Simulation summary

[RPBE//r2SCAN+rVV10] α-AlF3(01-12) with one added AlF3 unit, reaction Al* + 3 F* + 2 PEt3(g) → AlF3(PEt3)2(g) at the added Al atom (originally bonded to 5 F), 1.92 nm² cell (remark: not checked against measurements): overall reaction energy, normalised to the number of atoms removed = 0.27 eV